DFT results

Within r²SCAN, diffusion of the pair of substitutional S and a vacancy on Al sites along the Σ5 (210)[001] symmetric tilt grain boundary in L12 Al3Sc (remark: not checked against measurements) is found to have a defect segregation energy, E_seg, from the Al3Sc bulk to the boundary (negative for attraction) of -2.35 eV.